First-principles data

With hybrid DFT (HSE06), we obtain for strontium gallium tantalate in #124 a calculated bandgap energy of 4.75 eV.